DFT results

PbSn (space group I-4m2) by GGA-PBEsol → average DOS within approximately ±0.2 eV of the Fermi level 0.529 states/eV per atom, mean Fermi speed 12.50 10⁵ m/s
Sn₂PbSi (space group R3m) by LAK → average DOS within approximately ±0.2 eV of the Fermi level 0.102 states/eV per atom